Simulation summary

compound; space group; system; method; remark; result
Ge9C; Cm; +3% biaxial strain in the (010) plane, other dimensions held; GGA-PBEsol; doubtful; E(ε) − E(0) 20.84 meV/atom
Li2TaNbS6; R3; -1% biaxial strain in the (0001) plane; PET-OMat-S (machine-learned potential); -; "E(ε) − E(0) 1.159 meV/atom; average in-plane normal stress (+ tensile, − compressive) -0.935 GPa"
Zn2SnGeO6; R3; +0.75% biaxial strain in the (0001) plane; SevenNet-l3i5 (machine-learned potential); -; "E(ε) − E(0) 1.383 meV/atom; average in-plane normal stress (+ tensile, − compressive) 2.701 GPa"
C14 TiZn2; P63/mmc; +3% biaxial strain in the (0001) plane; PET-OMat-S (machine-learned potential); -; "E(ε) − E(0) 15.23 meV/atom; average in-plane normal stress (+ tensile, − compressive) 5.081 GPa"
GaAl5As6; Pmm2; -1% uniaxial strain along [010]; PET-OMAD-S (machine-learned potential); -; "E(ε) − E(0) 0.704 meV/atom; longitudinal stress in uniaxial tension (+) or compression (−) -0.987 GPa"
KIn2CP; P4mm; -2.25% biaxial strain in the (110) plane; r2SCAN meta-GGA; -; "E(ε) − E(0) 7.545 meV/atom; average in-plane normal stress (+ tensile, − compressive) -2.087 GPa"
GeSiO4; C2; +0.8% biaxial strain in the (001) plane; DFT-LDA; -; "E(ε) − E(0) 0.091 meV/atom; average in-plane normal stress (+ tensile, − compressive) 0.496 GPa"
TaSiC2; P6_3mc; +2.25% biaxial strain in the (0001) plane; PET-MAD-S 1.6 (machine-learned potential); -; "E(ε) − E(0) 14.22 meV/atom; average in-plane normal stress (+ tensile, − compressive) 7.974 GPa"
wurtzite ZnO; -; +1.5% biaxial strain in the (0001) plane; GGA-PBEsol; -; "E(ε) − E(0) 2.844 meV/atom; average in-plane normal stress (+ tensile, − compressive) 3.138 GPa"
TlCl; Fm-3m; +2.25% shear strain between [110] and [001]; GGA-PBE; -; "E(ε) − E(0) 0.254 meV/atom; τ 0.094 GPa"
anatase-type SnO2; -; -1.5% biaxial strain in the (100) plane; GGA-PBEsol; -; "E(ε) − E(0) 6.470 meV/atom; average in-plane normal stress (+ tensile, − compressive) -4.853 GPa"
B31 NiSi; -; -1% biaxial strain in the (010) plane; MACE-MPA-0 (machine-learned potential); -; "E(ε) − E(0) 0.944 meV/atom; average in-plane normal stress (+ tensile, − compressive) -1.210 GPa"
GaInAsBi; P3m1; +1% biaxial strain in the (11-20) plane; PET-OMat-S (machine-learned potential); -; "E(ε) − E(0) 1.527 meV/atom; average in-plane normal stress (+ tensile, − compressive) 0.774 GPa"
ZrSiC2; R3m; +0.75% uniaxial strain along [0001]; GGA-PBEsol; -; "E(ε) − E(0) 0.726 meV/atom; longitudinal stress in uniaxial tension (+) or compression (−) 2.337 GPa"
LiAgCl2; R-3m; -1.6% uniaxial strain along [1-100]; optB88-vdW; -; "E(ε) − E(0) 0.468 meV/atom; longitudinal stress in uniaxial tension (+) or compression (−) -0.496 GPa"
In6P3As2Sb; P-4m2; -3.6% uniaxial strain along [110], other dimensions held; GFN1-xTB (tight binding); -; "E(ε) − E(0) 8.829 meV/atom; longitudinal stress in uniaxial tension (+) or compression (−) -2.824 GPa"
SnGe; R-3m; +1.5% uniaxial strain along [11-20]; GFN1-xTB (tight binding); -; "E(ε) − E(0) 1.145 meV/atom; longitudinal stress in uniaxial tension (+) or compression (−) 0.868 GPa"
LaRh3; R-3m; +2% uniaxial strain along [11-20]; PET-OMat-S (machine-learned potential); -; "E(ε) − E(0) 2.625 meV/atom; longitudinal stress in uniaxial tension (+) or compression (−) 2.397 GPa"
Pt2Bi; P4/nmm; +1% biaxial strain in the (100) plane; PET-OMAD-S (machine-learned potential); -; "E(ε) − E(0) -0.062 meV/atom; average in-plane normal stress (+ tensile, − compressive) -0.229 GPa"
high quartz (SiO2); -; -1% biaxial strain in the (10-10) plane; non-SCC DFTB (tight binding); -; "E(ε) − E(0) 1.765 meV/atom; average in-plane normal stress (+ tensile, − compressive) -2.180 GPa"
Au; Fm-3m; +3% biaxial strain in the (001) plane; EAM (force field); -; "E(ε) − E(0) 3.646 meV/atom; average in-plane normal stress (+ tensile, − compressive) 0.926 GPa"
TaNbSb2O10; Pm; -1.2% biaxial strain in the (001) plane; PET-MAD-S 1.6 (machine-learned potential); -; "E(ε) − E(0) 4.249 meV/atom; average in-plane normal stress (+ tensile, − compressive) -3.935 GPa"
SiGe; P-6m2; -1% biaxial strain in the (10-10) plane; GGA-PBEsol; -; "E(ε) − E(0) 2.620 meV/atom; average in-plane normal stress (+ tensile, − compressive) -1.957 GPa"
HfWO5; Pmn21; -1.5% uniaxial strain along [100], other dimensions held; GGA-PBEsol; -; "E(ε) − E(0) 3.666 meV/atom; longitudinal stress in uniaxial tension (+) or compression (−) -5.195 GPa"
WNb2; P-3m1; -0.5% biaxial strain in the (0001) plane; PET-OMAD-S (machine-learned potential); -; "E(ε) − E(0) 0.464 meV/atom; average in-plane normal stress (+ tensile, − compressive) -0.871 GPa"
NbMoGe2Si2; Pm; +0.75% biaxial strain in the (001) plane; PET-OMat-S (machine-learned potential); -; "E(ε) − E(0) 1.699 meV/atom; average in-plane normal stress (+ tensile, − compressive) 2.249 GPa"
ZnGeN2; P2_1/c; +1.5% biaxial strain in the (001) plane; GGA-PBEsol; -; "E(ε) − E(0) 4.211 meV/atom; average in-plane normal stress (+ tensile, − compressive) 4.088 GPa"
Hg4MgSeTe4; I-4; -1.5% uniaxial strain along [110]; MACE-MPA-0 (machine-learned potential); -; "E(ε) − E(0) 0.741 meV/atom; longitudinal stress in uniaxial tension (+) or compression (−) -0.443 GPa"
Sn3Ge2Si; Cm; -2.4% uniaxial strain along [100]; GFN1-xTB (tight binding); -; "E(ε) − E(0) 3.634 meV/atom; longitudinal stress in uniaxial tension (+) or compression (−) -1.695 GPa"
Cd2STe; P3m1; +1.5% biaxial strain in the (0001) plane, other dimensions held; GGA-PBEsol; -; "E(ε) − E(0) 3.859 meV/atom; average in-plane normal stress (+ tensile, − compressive) 1.541 GPa"
Ga3AlSb4; Amm2; -2% uniaxial strain along [010]; PET-MAD-S 1.6 (machine-learned potential); -; "E(ε) − E(0) 2.680 meV/atom; longitudinal stress in uniaxial tension (+) or compression (−) -1.513 GPa"
Zn2InGaO5; P6_3/mmc; +3% biaxial strain in the (0001) plane; PET-OMat-S (machine-learned potential); -; "E(ε) − E(0) 14.85 meV/atom; average in-plane normal stress (+ tensile, − compressive) 6.109 GPa"